According to PBE, ordered In0.6Al0.4As (space group Cm) (+3% biaxial strain in the (100) plane, other dimensions held) has an energy relative to the unstrained cell of 18.66 meV/atom and a mean in-plane stress, positive in tension of 3.455 GPa.
According to PET-MAD-S 1.6 (machine-learned potential), Mg2PtO4 (space group Imma) (-2.25% uniaxial strain along [001], other dimensions held) has an energy relative to the unstrained cell of 3.123 meV/atom and a uniaxial stress, positive in tension of -3.996 GPa.
According to PET-MAD-S 1.6+D3(BJ) (machine-learned potential), a nanosheet of cadmium(II) iodide (+0.8% biaxial strain in its plane) has an energy relative to the unstrained cell of 0.721 meV/atom and a mean in-plane stress, positive in tension of 0.273 N/m.
At the PBEsol level, rock-salt rubidium bromide (space group Fm-3m) (-3% uniaxial strain along [001], other dimensions held) shows an energy relative to the unstrained cell of 4.345 meV/atom and a uniaxial stress, positive in tension of -1.244 GPa.
At the CHGNet 0.3.0 (machine-learned potential) level, MgZnCd2O4 (space group Cmc21) (-1.2% biaxial strain in the (010) plane) shows an energy relative to the unstrained cell of 1.410 meV/atom and a mean in-plane stress, positive in tension of -1.250 GPa.
According to PW91, ordered Hf0.5Zr0.5O2 (space group P-4m2) (-2% uniaxial strain along [001]) has an energy relative to the unstrained cell of 4.188 meV/atom and a uniaxial stress, positive in tension of -6.019 GPa.
According to CHGNet 0.3.0 (machine-learned potential), ordered Si0.5Ge0.5 (space group Cc) (-3% biaxial strain in the (010) plane) has an energy relative to the unstrained cell of 7.926 meV/atom and a mean in-plane stress, positive in tension of -2.090 GPa.
At the MACE-MPA-0 (machine-learned potential) level, Mn6Pt5Cu (space group Pmmm) (-2.4% biaxial strain in the (010) plane) shows an energy relative to the unstrained cell of 6.818 meV/atom and a mean in-plane stress, positive in tension of -3.054 GPa.
At the LDA level, Pb2MgMoO6 (space group I4/m) (-3% biaxial strain in the (001) plane) shows an energy relative to the unstrained cell of 15.38 meV/atom and a mean in-plane stress, positive in tension of -7.008 GPa.
At the PBEsol level, Pd3Ag3Sn2 (space group Pmm2) (-2.4% biaxial strain in the (100) plane) (remark: doubtful) shows an energy relative to the unstrained cell of 12.35 meV/atom.
According to PBE+D3(BJ), δ-Sb2Te (+0.5% biaxial strain in the (0001) plane) has an energy relative to the unstrained cell of 0.337 meV/atom and a mean in-plane stress, positive in tension of 0.387 GPa.
According to bond-order (force field), zinc telluride (space group F-43m) (+1.6% biaxial strain in the (001) plane, other dimensions held) has an energy relative to the unstrained cell of 5.176 meV/atom and a mean in-plane stress, positive in tension of 1.784 GPa.
At the PBEsol level, ordered CdS0.5Se0.5 (space group P3m1) (+2.25% biaxial strain in the (0001) plane) shows an energy relative to the unstrained cell of 6.952 meV/atom and a mean in-plane stress, positive in tension of 1.871 GPa.
At the PET-OMat-S (machine-learned potential) level, auricupride (AuCu3) (+1.6% biaxial strain in the (001) plane) shows an energy relative to the unstrained cell of 2.208 meV/atom and a mean in-plane stress, positive in tension of 1.560 GPa.
At the r2SCAN level, TaPO5 (space group C2/c) (-1.2% biaxial strain in the (100) plane) shows an energy relative to the unstrained cell of 3.045 meV/atom and a mean in-plane stress, positive in tension of -2.711 GPa.
At the PBE level, zinc-blende ZnS (space group F-43m) (-0.5% biaxial strain in the (001) plane) shows an energy relative to the unstrained cell of 0.218 meV/atom and a mean in-plane stress, positive in tension of -0.346 GPa.
At the PET-OMat-S (machine-learned potential) level, ordered W0.25Mo0.75Ru3 (space group Pmm2) (-2% uniaxial strain along [001]) shows an energy relative to the unstrained cell of 4.651 meV/atom and a uniaxial stress, positive in tension of -5.703 GPa.
According to rigid-ion Morse (force field), cubic perovskite strontium stannate (+2% uniaxial strain along [001], other dimensions held) has an energy relative to the unstrained cell of 4.511 meV/atom and a uniaxial stress, positive in tension of 5.169 GPa.
At the r2SCAN level, TiOsP (space group P-62m) (-2% biaxial strain in the (10-10) plane) shows an energy relative to the unstrained cell of 16.49 meV/atom and a mean in-plane stress, positive in tension of -9.660 GPa.
At the PET-OMAD-S (machine-learned potential) level, Sn2GeC (space group I212121) (+3.6% biaxial strain in the (001) plane, other dimensions held) shows an energy relative to the unstrained cell of 27.57 meV/atom and a mean in-plane stress, positive in tension of 5.401 GPa.
According to PET-OMat-S (machine-learned potential), Ti2TaNi2Al11 (space group P4mm) (+3% biaxial strain in the (100) plane) has an energy relative to the unstrained cell of 16.14 meV/atom and a mean in-plane stress, positive in tension of 5.482 GPa.
At the GFN1-xTB (tight binding) level, Bi3SbTe6 (space group Pm) (-1.5% biaxial strain in the (001) plane) shows an energy relative to the unstrained cell of 2.602 meV/atom and a mean in-plane stress, positive in tension of -0.933 GPa.
At the PBE level, ordered Mg0.5Zn0.5O (space group P-4m2) (-1% biaxial strain in the (001) plane) shows an energy relative to the unstrained cell of 0.854 meV/atom and a mean in-plane stress, positive in tension of -1.052 GPa.
According to PBE, In6NP3Sb2 (space group P3m1) (-2.4% uniaxial strain along [1-100]) has an energy relative to the unstrained cell of 2.781 meV/atom and a uniaxial stress, positive in tension of -1.369 GPa.